Calculated properties

| Crystal | Space group | System | Theory | Result | experiment |
|---|---|---|---|---|---|
| Ta2Mn3Al | Cmmm | - | PBEsol+DMFT | largest local d moment surviving at long times in the paramagnet 0.638 μB; maximum short-time (τ = 0) d-shell moment 1.939 μB; quasiparticle mass enhancement 1/Z 1.610 | - |
| WRh3 | P63/mmc | - | DFT (r2SCAN) | lattice constant a 5.465 angstrom; lattice parameter c 4.342 angstrom; ρ_calc 14.57 g/cm^3; average distance from each atom to its closest neighbor 2.682 angstrom; shortest interatomic distance involving W 2.682 angstrom | a = 5.453, c = 4.35 Å (ε', D019 Ni3Sn-type) |
| PbZrN2 | I-42d | - | DFT (PBEsol) | lowest zone-center optical phonon frequency (negative if imaginary) -112.6 cm⁻¹ | - |
| Zr4HfSiN2 | P-6m2 | cell parameters taken from Ti4HfSiN2 | DFT (r2SCAN) | bulk modulus B 307 GPa | - |